Calculated properties

## rock-salt yttrium nitride [Fm-3m], under biaxial strain of -0.5% in the (111) plane
RS-DDH results
computed band gap: 0.85 eV
experiment: unstrained YN (Fm-3m): band gap 1.5 eV

## cubic Na2LaRuO6 [Fm-3m]
BEEF-vdW results
computed band gap: 0.00 eV

## ScICl [P1], +0.75% biaxial strain in the (001) plane
r²SCAN+D3(BJ) results
computed band gap: 0.00 eV

## thiourea (CH4N2S) [Pnma]
vdW-DF results
computed band gap: 3.41 eV

## trigonal ScCsMo2O8 [P-3m1]
hybrid DFT (HSE06) results
computed band gap: 5.32 eV

## CoIn3Sb3 [Fmm2]
DFT (PBEsol) results
computed band gap: 0.00 eV

## 2H-WS2 [P63/mmc], +1.2% shear strain between [11-20] and [1-100]
HSE06+D3 results
computed band gap: 1.67 eV
experiment: unstrained WS2 (2H, P63/mmc): band gap 1.35 eV (bulk)

## Ti2MnFe [P4/mmm], P4/mmm order with 33% unlike pairs
PBEsol+DMFT results
computed band gap: 0.00 eV

## tetragonal MgLa2Li3Al4 [P-4m2], in the MgLa2Zn3Al4 lattice
DFT (PBEsol) results
computed band gap: 0.00 eV

## trigonal ZrTiSnSe6 [P3m1]
r²SCAN+rVV10 results
computed band gap: 0.30 eV

## tetragonal Pb3CdSe4 [P4/mmm], uniaxial strain ε = -3% along [110]
MS2 results
computed band gap: 0.00 eV

## RuRhCo2Al4 [I4/mmm], +1.5% biaxial strain in the (001) plane
DFT (PBEsol) results
computed band gap: 0.00 eV